Calculated properties

Within r²SCAN+rVV10 shifted to the HSE06 gap, C13H14N4S (Pc, No. 7) is found to have a refractive index at 589 nm (nearly perpendicular to the ab plane) of 1.79, a refractive index at 589 nm (along b) of 1.79 and a refractive index at 589 nm (at 3° from a) of 1.93.

Within r²SCAN+rVV10, C14H32CaN10O16 (P-1) is found to have a mean electron effective mass of 8.00 m_e.

Within r²SCAN + spin-orbit coupling, I4SnSr4 (C2/m, No. 12) is found to have a valence spin splitting of 0.00 meV, a valence spin splitting coefficient α of 0.00 eV Å, a conduction spin splitting of 0.00 meV and a conduction spin splitting coefficient α of 0.00 eV Å.

Within r2SCAN, FeHf4Rh3 (P4/mmm, No. 123) is found to have a net magnetic moment of 0.0 μB/atom.